Simulation summary

[DFT-PBE] In3PAsSb [Imm2], (010) slab, 10.9-Å-thick slab (remark: doubtful: it includes the strain energy of another functional's geometry): surface energy per unit area = 0.4 J/m2